{"formula": "BiSiSe₃", "sg": "R-3", "xc": "r2SCAN+rVV10", "mean phonon frequency (Bi) [cm-1]": 74, "mean phonon frequency (Si) [cm-1]": 361, "mean phonon frequency (Se) [cm-1]": 133}
{"formula": "CuAl", "sg": "Pmma", "xc": "r2SCAN", "mean phonon frequency (Cu) [cm-1]": 145, "mean phonon frequency (Al) [cm-1]": 272}
{"formula": "La₂ZrSe₅", "sg": "Pnma", "xc": "r2SCAN+rVV10", "mean phonon frequency (La) [cm-1]": 106, "mean phonon frequency (Zr) [cm-1]": 161, "mean phonon frequency (Se) [cm-1]": 142}
{"formula": "alpha-RbN3", "sg": "I4/mcm", "xc": "r2SCAN", "mean phonon frequency (Rb) [cm-1]": 76, "mean phonon frequency (N) [cm-1]": 607}
{"formula": "LaCO", "sg": "C2/m", "xc": "r2SCAN", "mean phonon frequency (La) [cm-1]": 139, "mean phonon frequency (C) [cm-1]": 526, "mean phonon frequency (O) [cm-1]": 350}
{"formula": "Ba₄Sn₃O₁₀", "sg": "I4/mmm", "xc": "r2SCAN", "mean phonon frequency (Ba) [cm-1]": 109, "mean phonon frequency (Sn) [cm-1]": 218, "mean phonon frequency (O) [cm-1]": 367}
{"formula": "CaCo₂F₆", "sg": "P-31m", "xc": "r2SCAN+U", "mean phonon frequency (Ca) [cm-1]": 227, "mean phonon frequency (Co) [cm-1]": 219, "mean phonon frequency (F) [cm-1]": 280}
{"formula": "Ca2CuAlO5", "sg": "Ima2", "xc": "r2SCAN", "mean phonon frequency (Ca) [cm-1]": 222, "mean phonon frequency (Cu) [cm-1]": 256, "mean phonon frequency (Al) [cm-1]": 473, "mean phonon frequency (O) [cm-1]": 411}
{"formula": "Ba₂GeSe₄", "sg": "P2₁/m", "xc": "r2SCAN+rVV10", "mean phonon frequency (Ba) [cm-1]": 78, "mean phonon frequency (Ge) [cm-1]": 208, "mean phonon frequency (Se) [cm-1]": 125}
{"formula": "YBO₂Te", "sg": "Cmc2₁", "xc": "r2SCAN", "mean phonon frequency (Y) [cm-1]": 151, "mean phonon frequency (B) [cm-1]": 919, "mean phonon frequency (O) [cm-1]": 532, "mean phonon frequency (Te) [cm-1]": 97}
{"formula": "CrI₃", "sg": "C2/m", "xc": "r2SCAN+U+rVV10", "mean phonon frequency (Cr) [cm-1]": 208, "mean phonon frequency (I) [cm-1]": 89}
{"formula": "Ca3MnO4", "sg": "C2/m", "xc": "r2SCAN+U", "mean phonon frequency (Ca) [cm-1]": 249, "mean phonon frequency (Mn) [cm-1]": 155, "mean phonon frequency (O) [cm-1]": 349}